{"formula": "hexagonal AcLi2Pd3", "sg": "#191", "xc": "r2SCAN", "density [g/cm³]": 8.71, "energy above competing phases [meV/atom]": -14, "cohesive energy [eV/atom]": 3.77, "states at Fermi level [per eV per atom]": 0.41}
{"formula": "beta-aluminum orthoarsenate", "xc": "r2SCAN", "density [g/cm³]": 2.88, "energy above competing phases [meV/atom]": 37, "cohesive energy [eV/atom]": 5.11, "measured": "AlAsO4 (alarsite, P3121): density = 3.32 g/cm³"}
{"formula": "orthorhombic GaPO4 (gallium(III) phosphate)", "sg": "#20", "xc": "r2SCAN", "density [g/cm³]": 3.27, "energy above competing phases [meV/atom]": 8, "cohesive energy [eV/atom]": 5.24, "measured": "density = 3.26 g/cm³ (orthorhombic (pseudotetragonal), metastable modification, X-ray density)"}
{"formula": "NASICON-type AgHf2O12P3", "xc": "r2SCAN", "density [g/cm³]": 4.87, "energy above competing phases [meV/atom]": -27, "cohesive energy [eV/atom]": 6.11}
{"formula": "cubic MoPdZr2", "sg": "#225", "xc": "r2SCAN", "density [g/cm³]": 8.71, "energy above competing phases [meV/atom]": 61, "cohesive energy [eV/atom]": 5.62, "states at Fermi level [per eV per atom]": 0.43}
{"formula": "orthorhombic NbO7Y3", "sg": "#20", "xc": "r2SCAN", "density [g/cm³]": 5.35, "energy above competing phases [meV/atom]": 7, "cohesive energy [eV/atom]": 7.16}
{"formula": "orthorhombic Ti2C (dititanium carbide)", "sg": "#62", "xc": "r2SCAN", "density [g/cm³]": 4.50, "energy above competing phases [meV/atom]": 26, "cohesive energy [eV/atom]": 6.38, "states at Fermi level [per eV per atom]": 0.68}
{"formula": "rhombohedral HfN2Ti", "sg": "#166", "xc": "r2SCAN", "density [g/cm³]": 9.95, "energy above competing phases [meV/atom]": 41, "cohesive energy [eV/atom]": 7.05, "states at Fermi level [per eV per atom]": 0.39}
{"formula": "MgHgSe2", "sg": "I-42d", "xc": "r2SCAN", "density [g/cm³]": 5.71, "energy above competing phases [meV/atom]": 17, "cohesive energy [eV/atom]": 2.66}
{"formula": "MoPt2-type Pt2V", "sg": "#71", "xc": "r2SCAN", "density [g/cm³]": 16.78, "energy above competing phases [meV/atom]": -40, "states at Fermi level [per eV per atom]": 0.54}
{"formula": "B2 BeTi", "xc": "r2SCAN", "density [g/cm³]": 3.76, "energy above competing phases [meV/atom]": 27, "cohesive energy [eV/atom]": 4.40, "states at Fermi level [per eV per atom]": 0.24}
{"formula": "tetragonal As2CuGd", "sg": "#129", "xc": "r2SCAN", "density [g/cm³]": 8.09, "energy above competing phases [meV/atom]": -38, "cohesive energy [eV/atom]": 4.33, "states at Fermi level [per eV per atom]": 0.22}
{"formula": "NbMn2Ni9", "sg": "P4/mmm", "xc": "r2SCAN", "density [g/cm³]": 8.78, "energy above competing phases [meV/atom]": 15, "cohesive energy [eV/atom]": 4.78, "states at Fermi level [per eV per atom]": 0.52}
{"formula": "tetragonal AlCu2GaSe4", "sg": "#82", "xc": "r2SCAN", "density [g/cm³]": 5.16, "energy above competing phases [meV/atom]": 1, "cohesive energy [eV/atom]": 3.70}
{"formula": "L12 AlCu3", "sg": "#221", "xc": "r2SCAN", "density [g/cm³]": 7.48, "energy above competing phases [meV/atom]": 11, "cohesive energy [eV/atom]": 4.01, "states at Fermi level [per eV per atom]": 0.28}
{"formula": "monoclinic CaN3W", "sg": "#12", "xc": "r2SCAN", "density [g/cm³]": 6.10, "energy above competing phases [meV/atom]": 103, "cohesive energy [eV/atom]": 5.68}